First-principles data

orthorhombic ZrWSi2 [Pmc21], (010) slab, film thickness 10.0 Å by optB88-vdW → electron work function 3.78 eV
TiVSi4 [F222], (110) surface, 8.1 Å film by PBE → surface energy σ 2.32 J/m^2
trigonal Zn2HgCd3Se6 [P3m1], neutral vacancy on the Zn sublattice (site 1 of 2), 36-atom supercell, elemental reference states by PET-OMat-S (machine-learned potential) → formation enthalpy 2.77 eV
GaAlAs2 [Cm], (010) surface, 4.0 Å film by LDA → CBM depth below vacuum 3.81 eV
monoclinic HfTeS2 [P21/m], nanosheet, number of layers: 1 by PBE+D3(BJ) (remark: doubtful) → N(E) within ~0.2 eV of EF 0.132 states/eV per atom
BaH2 [Pnma] by PBE (remark: doubtful: it includes the strain energy of another functional's geometry) → ΔHf -0.51 eV atom⁻¹ [measured: formation enthalpy = -40.8 kcal/mol (298 K)]
antiferrodistortive TiEuO3 by PBEsol+U → max. atomic spin moment ms 6.655 Bohr magnetons
L12 Pt3Mn by optB86b-vdW (remark: doubtful: it includes the strain energy of another functional's geometry) → ΔHf -0.31 eV atom⁻¹
GaAl5Se3S3, nanosheet by PBE (remark: doubtful) → ionization energy 5.83 eV
tetragonal Al8CuCoRu2 [P4/mmm], Fe replacing Ru (next to 8 Al and 2 Co), 1 of 8 replaced by PBE → substitutional energy 0.53 eV
orthorhombic Ag2Se, (001) slab, film thickness 7.7 Å by PBE → CBM depth below vacuum 4.58 eV
BiTaS4 [Cm], sheet, 3 layers by PBE+D3(BJ) → ⟨dNN⟩ 2.494 Å, thickness between the outermost atoms 15.07 Å
trigonal Cu2Ir [P-3m1], -1.5% in-plane biaxial strain, (0001)-oriented (pseudocubic {111}) by PBE → N(E) within ~0.4 eV of EF 0.667 states/eV per atom
triclinic ordered InGa0.5Al0.5Se0.5S2.5 [P1] by r2SCAN → conduction-band effective mass 0.12 m0
Ga2NP [R3m], (11-20) surface, 5.3 Å film by PBE+D4 (remark: doubtful: it includes the strain energy of another functional's geometry) → surface energy σ 1.03 J/m^2
CuBiOTe [P4/nmm], (100) surface, 8.0 Å film by r2SCAN → ionization energy 3.90 eV
zincblende Si0.5Ge0.5 by SevenNet-l3i5 (machine-learned potential) → V/N 21.9 Å³/atom
BSb, neutral vacancy on the B sublattice in a sheet, supercell size: 32 atoms by HSEsol (remark: doubtful: the k-points may have missed a band edge, or a crossing of bands) → ionization energy 5.65 eV
Mo2S3Se, sheet by WC → CBM depth below vacuum 4.15 eV
cubic ordered Sr0.5Ca0.5TiO3 [Fm-3m] by PBEsol+U → bulk modulus 180 GPa
HfZrNbN3 [P3m1], (11-20) surface, 4.8 Å film by PBE → electron work function 3.54 eV
orthorhombic Al2InAs3 [Imm2], (010) slab, film thickness 12.4 Å by SCAN → CBM depth below vacuum 4.23 eV
monoclinic GeSi2N4 [Pm], neutral vacancy on the N sublattice (site 2 of 8), supercell size: 28 atoms by PBE0 (remark: doubtful: the moment doesn't fit the electron count, so bands are partly filled on this k-mesh) → calculated maximum bandgap in the neighbourhood of the Fermi energy 1.549 eV, calculated E_LUMO − E_HOMO 0.000 eV, total spin moment per cell 0.750 Bohr magnetons, max. atomic spin moment ms 0.155 Bohr magnetons
rhombohedral ordered In0.4Ga0.2Al0.4As [R3m] by PET-OMat-S (machine-learned potential) → ΔHf -0.33 eV atom⁻¹